DFT results

Calculations on ZrTiTe2 (P-6m2) (1 + 1 superlattice) with PET-MAD-S 1.6 (machine-learned potential) yield an elastic constant C44 of 84.71 GPa, a Poisson's ratio (Hill average) of 0.244, a longitudinal speed of sound in a polycrystal of 4.843 km/s, a transverse speed of sound in a polycrystal of 2.820 km/s and an elastic Debye temperature of 328.1 K.